Computed values

compound	space group	case	theory	remark	result
MgCu2SiS4	#121	+0.75% equibiaxial strain in (001)	r2SCAN+D3(BJ)	-	E_strain 0.633 meV/atom; average in-plane normal stress (+ tensile, − compressive) 0.736 GPa
Ba4Y3LuO10	#8	-3% equibiaxial strain in (010), other strain components zero	r²SCAN	-	E_strain 23.98 meV/atom; average in-plane normal stress (+ tensile, − compressive) -7.485 GPa
antifluorite magnesium silicide	-	+3% equibiaxial strain in (110)	r²SCAN	-	E_strain 15.75 meV/atom; average in-plane normal stress (+ tensile, − compressive) 3.765 GPa
Ga4NP2As	#8	-1.2% equibiaxial strain in (001)	GGA-PBEsol	-	E_strain 2.814 meV/atom; average in-plane normal stress (+ tensile, − compressive) -2.094 GPa
Pb4SSe2Te	R3m	+1.5% biaxial strain in the (11-20) plane	GFN1-xTB (tight binding)	-	E_strain 3.731 meV/atom; average in-plane normal stress (+ tensile, − compressive) 1.349 GPa
barium aluminum niobate	#225	uniaxial [111] strain of -1.2%	rMS-RPBEl	-	E_strain 1.938 meV/atom; σ (uniaxial, tension positive) -3.687 GPa
In2Ga3NAs4	#160	+3% equibiaxial strain in (0001)	r²SCAN	-	E_strain 18.69 meV/atom; average in-plane normal stress (+ tensile, − compressive) 4.252 GPa
Tl2PdHgCl6	#12	+4.5% shear deformation between [001] and [010]	LDA	-	E_strain 1.831 meV/atom; tangential stress 0.531 GPa
Mg5Se2Te3	#119	uniaxial [001] strain of -1.6%	LDA	-	E_strain 0.475 meV/atom; σ (uniaxial, tension positive) -0.294 GPa
magnesia	-	+2.4% equibiaxial strain in (110)	rigid-ion Morse (force field)	-	E_strain 11.13 meV/atom; average in-plane normal stress (+ tensile, − compressive) 7.556 GPa
CdZnSSe	P3m1	-0.8% biaxial strain in the (0001) plane	GGA-PBEsol	-	E_strain 1.039 meV/atom; average in-plane normal stress (+ tensile, − compressive) -0.891 GPa
Sc3As2S	#71	-3% equibiaxial strain in (100)	LDA	-	E_strain 23.78 meV/atom; average in-plane normal stress (+ tensile, − compressive) -7.205 GPa
Sr2TaNO3	#63	-3.6% equibiaxial strain in (010), other strain components zero	GGA-PBEsol	doubtful: two programs disagree under PBEsol	E_strain 43.13 meV/atom
CsI2	C2/m	-2% biaxial strain in the (100) plane	r²SCAN	-	E_strain 1.906 meV/atom; average in-plane normal stress (+ tensile, − compressive) -0.287 GPa
K2TlCl3	#71	+1.5% equibiaxial strain in (100), other strain components zero	GGA-PBEsol	-	E_strain 1.924 meV/atom; average in-plane normal stress (+ tensile, − compressive) 0.640 GPa
zinc-blende BeSe	F-43m	+0.8% biaxial strain in the (110) plane	GGA-PBEsol	-	E_strain 0.967 meV/atom; average in-plane normal stress (+ tensile, − compressive) 1.411 GPa